Calculated properties

With SevenNet-l3i5 (machine-learned potential), we obtain for Ti3AuAl2 (Cmmm) a mean atomic volume of 16.3 Å^3/atom. With mBEEF, we obtain for a substitutional W impurity at the Ta site in Ta2GaC MAX phase (P6_3/mmc) (1 out of 16) (remark: doubtful: it includes the strain energy of another functional's geometry) a substitution energy of 1.24 eV. With optB88-vdW, we obtain for a neutral Nb vacancy (next to 5 Ge and 5 Pt) in monoclinic NbPtGe (P2_1/m) (36-atom supercell, referenced to the pure elements) (remark: doubtful: it includes the strain energy of another functional's geometry) an E_form of 0.17 eV. Calculations on Y5S6 (C2/m) with DFT-r2SCAN yield a mean atomic volume of 22.9 Å^3/atom. Calculations on a (10-10) slab of hexagonal TaMnGe (P-62m) (t_film = 11.1 Å) with DFT-HSE06 (remark: doubtful: it includes the strain energy of another functional's geometry) yield a surface formation energy of 2.41 J/m^2. Calculations on a (010) slab of monoclinic ordered Hf0.5Zr1.5S3 (C2/m) (t_film = 16.0 Å) with DFT-r2SCAN yield an average nearest-neighbour interatomic distance of 2.516 Å, a slab thickness d between the centres of the outermost atoms of 14.53 Å and a shortest interatomic distance d_min of 2.455 Å. With DFT-HSE06, we obtain for a (100) slab of orthorhombic Ge9C (Imm2) (t_film = 3.8 Å) an electron affinity of 4.10 eV. With DFT-r2SCAN, we obtain for a neutral Cs interstitial in Cs2SiH6 (P-3m1) (54-atom cell, from the pure elements) an E_form of 4.21 eV. Calculations on the (11-20) surface of Cu3Al4 (R-3m) (5.6 Å film) with DFT-HSE06 (remark: doubtful: it includes the strain energy of another functional's geometry) yield a surface formation energy of 1.14 J/m^2. Calculations on a (010) slab of orthorhombic Zr2TiGeO8 (Cmmm) (t_film = 10.0 Å) with DFT-HSE06 yield a surface formation energy of 1.03 J/m^2. Calculations on a (110) slab of tetragonal Al2GeS (I-42d) (t_film = 7.9 Å) with DFT-HSE06 (remark: doubtful: it includes the strain energy of another functional's geometry) yield a surface formation energy of 0.71 J/m^2. With DFT-r2SCAN, we obtain for a (0001) slab of hexagonal Rh3Pt (P6_3/mmc) (t_film = 8.8 Å) an average nearest-neighbour interatomic distance of 2.688 Å, a slab thickness d between the centres of the outermost atoms of 6.697 Å and a shortest interatomic distance d_min of 2.672 Å.